Computed values

a-Al$_2$O$_3$ (7.2 OH/nm²), reaction butanal → butanal* (bound by its C and its O, with one of the surface's OH pulled off it and onto the C in the product's settled form), cell footprint 1.11 nm², gas pressure set to 10 Pa / transition-state theory on ωB97M-V//r2SCAN+rVV10 (remark: r2SCAN+rVV10 missed its lab check on sticking probabilities; one patch of a glass that a learned potential made; the slab has a lower form) / log10 k$_r$ (reverse reaction, k$_r$ in s⁻¹) at 250 °C: 0.3
amorphous SiO$_2$ with 4.1 OH/nm² after O-H* + Ru(cymene)(chd) → O-Ru(cymene)(chd·H)*, reaction Ru(cymene)(chd·H)* + H2 → Ru(chd·H)(H2)* + cymene (with further changes of bonds), cell footprint 1.45 nm², gas pressure set to 10 Pa / transition-state theory on optB88-vdW//r2SCAN+rVV10 (remark: not checked against measurements; one patch of a glass that a learned potential made; other bonds change too; the precursor's own reaction is doubtful; the slab has a lower form; with estimated vibrations) / activation energy from the local Arrhenius slope for gaseous product desorption at 250 °C: 1.05 eV / log10[k$_{des}$(product) (s⁻¹)] at 250 °C: 7.5
clean Cu(111) surface, reaction Ru(PhEt)(Et-chd) → Ru(PhEt)* + Et-chd* (Ru(PhEt)(Et-chd) = (1-ethyl-1,4-cyclohexadiene)(ethylbenzene)ruthenium) at a full inhibitor layer of butanethiol (bound by BuSH → C4H9S* + ½ H2; 6.1 per nm²), cell footprint 1.48 nm², gas pressure set to 10 Pa / transition-state theory on optB88-vdW//r2SCAN+rVV10 (remark: not checked against measurements; a structure isn't fully relaxed; a surface atom is drawn up, over an unknown barrier; from a constrained structure, not a true saddle; its electronic state is in doubt; with estimated vibrations) / log10 of the surface reaction rate constant relative to the adsorbed state, k in s⁻¹, T = 250 °C: -26.2
a-HfO$_2$ (6.7 OH/nm²), (cyclopentadienyl)tris(dimethylamido)hafnium adsorbed on a full inhibitor layer of trimethoxy(phenyl)silane (bound by SiPh(OMe)3 + H* → SiC8H11O2* + CH4O; 2.5 per nm²), in-plane cell area 1.19 nm² / HSE06-D3(BJ)//r2SCAN+rVV10 (remark: not checked against measurements; one patch of a glass that a learned potential made) / molecular ΔE$_{ads}$ (negative for binding): -0.84 eV
AlN(0001), with NH2 on three in four of the top Al atoms and NH3 on the rest, carrying the product of Ru(C6H6)(chd) → Ru(C6H6)* + chd, H2 adsorbed, 1.00 nm² cell / rev-vdW-DF2//r2SCAN+rVV10 (remark: not checked against measurements; its electronic state is in doubt; the polar slab has an unscreened field; the precursor's own reaction is doubtful; the reference surface relaxed to a lower form) / molecular ΔE$_{ads}$ (negative for binding): -0.07 eV
Si(100)-(2×1), with one NH2 and one H on each dimer, and every NH2 on the same side of the row, reaction Mo(CO)6 → Mo(CO)5* + CO, 1.18 nm² cell, gas at 10 Pa / transition-state theory on rev-vdW-DF2//r2SCAN+rVV10 (remark: this method missed its lab check on sticking probabilities) / lg(r$_{net}$ / s⁻¹) per site, competing pathways excluded, T = 150 °C: -11.6 / lg(r$_{net}$ / s⁻¹) per site, competing pathways excluded, T = 250 °C: -9.4 / lg(r$_{net}$ / s⁻¹) per site, competing pathways excluded, T = 350 °C: -7.9 / lg(r$_{net}$ / s⁻¹) per site, competing pathways excluded, T = 450 °C: -6.8
non-crystalline RuO$_2$ skin on Ru(0001) carrying 3.8 OH groups per nm² (native oxide of ruthenium, modelled), reaction hexyne → C6H9* + H* (by C-H scission; hexyne = 3-hexyne), in-plane cell area 1.57 nm² / rev-vdW-DF2//r2SCAN+rVV10 (remark: not checked against measurements; its electronic state is in doubt; one patch of a glass that a learned potential made) / reaction energy with the products still adsorbed, referenced to the separated reactants: -0.59 eV
amorphous MoO3 with 4.1 OH per nm² (a model of molybdenum's native oxide), carrying the product of Mo(MeCp)(CO)2(NO) → Mo(MeCp)(CO)(NO)* + CO, reaction Mo(MeCp)(CO)(NO)* + H2 → MoH(CO)(NO)* + MeCpH, cell footprint 1.46 nm², gas pressure set to 10 Pa / transition-state theory on HSE06-D3(BJ)//r2SCAN+rVV10 (remark: not checked against measurements; its electronic state is in doubt; one patch of a glass that a learned potential made; the precursor's own reaction is doubtful) / activation energy from the local Arrhenius slope for gaseous product desorption at 250 °C: 1.04 eV / log10[k$_{des}$(product) (s⁻¹)] at 250 °C: 7.9
clean Mo(110) surface, H2 adsorbed on a full inhibitor layer of methanesulfonic acid (bound by MeSO3H → CH3SO3* + ½ H2; 5.9 per nm²), in-plane cell area 1.54 nm² / rev-vdW-DF2//r2SCAN+rVV10 (remark: r2SCAN+rVV10 missed its lab check on layers' densities and losses) / molecular ΔE$_{ads}$ (negative for binding): -0.24 eV
clean W(110) surface, Si2Cl6 adsorbed on a full inhibitor layer of butanethiol (bound by BuSH → C4H9S* + ½ H2; 6.1 per nm²), less one molecule per cell,, cell footprint 1.48 nm², gas pressure set to 10 Pa / transition-state theory on r2SCAN+rVV10 (remark: not checked against measurements; the reference layer relaxed to a lower form; with estimated vibrations) / log10 of the fractional coverage of physisorbed or chemisorbed intact molecules in equilibrium with the gas at 400 °C, not counting reactions: -9.7
clean Ru(0001) surface, reaction Hf(NMe2)4 → Hf(NMe2)3* + NMe2* (Hf(NMe2)4 = tetrakis(dimethylamido)hafnium) at a full inhibitor layer of 1-hexene (bound by BuCHCH2 → C6H11* + ½ H2; 4.4 per nm²), less one molecule per cell,, cell footprint 1.57 nm², gas pressure set to 10 Pa / transition-state theory on rev-vdW-DF2//r2SCAN+rVV10 (remark: not checked against measurements; a structure isn't fully relaxed; from a constrained structure, not a true saddle; the inhibitors move aside, over an unknown barrier; with estimated vibrations) / log10 of the surface reaction rate constant relative to the adsorbed state, k in s⁻¹, T = 250 °C: -16.8
clean TiN (100) facet, reaction WCl5 → WCl4* + Cl* at a full inhibitor layer of butanethiol (bound by BuSH → C4H9S* + ½ H2; 5.6 per nm²), cell footprint 1.78 nm², gas pressure set to 10 Pa / transition-state theory on r2SCAN+rVV10 (remark: not checked against measurements; from a constrained structure, not a true saddle; the inhibitors move aside, over an unknown barrier; the reference layer relaxed to a lower form; the top is only an upper limit; the top may be a constrained point on the way into the layer; with estimated vibrations) / log10 of the frequency factor for reaction of the adsorbed molecule in s⁻¹ at 400 °C: 11.0 / log10 of the surface reaction rate constant relative to the adsorbed state, k in s⁻¹, T = 400 °C: -8.0